{"compound": "GaAlO3", "space_group": "P1", "system": "neutral vacant oxygen site (Vac_O) (site 5 of 6), 30-site supercell, all Δμ = 0 relative to the elemental phases", "method": "DFT-PBEsol", "formation energy [eV]": 4.91}
{"compound": "PtSe2", "system": "neutral vacant selenium site (Vac_Se) in a sheet, 36-atom supercell, Pt-rich conditions", "method": "DFT-PBEsol", "formation energy [eV]": 1.52}
{"compound": "Li2Mg", "space_group": "Cmcm", "system": "neutral lithium on the magnesium site (Li_Mg), 36-atom supercell, Li-rich conditions", "method": "DFT-PBE", "formation energy [eV]": -0.03}
{"compound": "WMo3S4Se4", "space_group": "P3m1", "system": "neutral selenium on the sulfur site (Se_S) (site 2 of 4), 36-site supercell, all Δμ = 0 relative to the elemental phases", "method": "optB88-vdW", "remark": "doubtful: it includes the strain energy of another functional's geometry", "formation energy [eV]": 0.83}
{"compound": "SnSi4", "space_group": "Cm", "system": "neutral vacant tin site (Vac_Sn) (site 1 of 2), 30-atom supercell, Si-rich conditions", "method": "DFT-PBEsol", "remark": "doubtful", "formation energy [eV]": 2.63}
{"compound": "K3NbO8", "space_group": "I-42m", "system": "neutral O vacancy (3-fold site), 24-atom cell, from the pure elements", "method": "MACE-MPA-0 (machine-learned potential)", "formation energy [eV]": -0.05}
{"compound": "6H-SiC", "space_group": "P63mc", "system": "neutral Si-on-C antisite (site 1 of 3), 48-atom cell, C-rich", "method": "revPBE", "remark": "doubtful: it includes the strain energy of another functional's geometry", "formation energy [eV]": 5.69}
{"compound": "Sc3In2AlN6", "space_group": "P4mm", "system": "neutral Sc vacancy (site 2 of 3), 48-atom cell, from the pure elements", "method": "DFT-r2SCAN", "formation energy [eV]": 8.90}
{"compound": "RuCuAl4", "space_group": "R-3m", "system": "neutral vacant aluminum site (Vac_Al) (10-fold site), 24-site supercell, all Δμ = 0 relative to the elemental phases", "method": "rVV10", "remark": "doubtful: it includes the strain energy of another functional's geometry", "formation energy [eV]": 2.01}
{"compound": "RuNiSi4", "space_group": "P4/mmm", "system": "neutral vacant nickel site (Vac_Ni), 24-site supercell, all Δμ = 0 relative to the elemental phases", "method": "SevenNet-0 (machine-learned potential)", "formation energy [eV]": 1.71}
{"compound": "TiNbCN", "space_group": "R3m", "system": "neutral niobium on the titanium site (Nb_Ti), 28-site supercell, all Δμ = 0 relative to the elemental phases", "method": "DFT-r2SCAN", "formation energy [eV]": 1.14}
{"compound": "GeO", "space_group": "P4/nmm", "system": "neutral vacant germanium site (Vac_Ge), 32-atom supercell, Ge-rich conditions", "method": "r²SCAN+rVV10", "remark": "doubtful: the cell's symmetry or starting geometry may have kept it from a lower structure", "formation energy [eV]": 1.30}
{"compound": "MgCdZn4O6", "space_group": "Pmm2", "system": "neutral zinc self-interstitial (Zn_i), 24-site supercell, all Δμ = 0 relative to the elemental phases", "method": "DFT-PBEsol", "formation energy [eV]": 2.41}
{"compound": "Nb6AlGa", "space_group": "Pm-3", "system": "neutral aluminum on the gallium site (Al_Ga), 32-site supercell, all Δμ = 0 relative to the elemental phases", "method": "DFT-PBEsol", "formation energy [eV]": 0.13}
{"compound": "MgCdZn2S4", "space_group": "P3m1", "system": "neutral fluorine in an interstitial position (F_i), in-plane strain: +1.5% biaxial, plane: (0001), cell size: 32 atoms, μ_i = μ_i(pure element)", "method": "DFT-PBEsol", "formation energy [eV]": -1.96}
{"compound": "NbWS3Te", "space_group": "P3m1", "system": "neutral vacant tungsten site (Vac_W), 24-site supercell, all Δμ = 0 relative to the elemental phases", "method": "DFT (LDA)", "remark": "doubtful: it includes the strain energy of another functional's geometry", "formation energy [eV]": 6.27}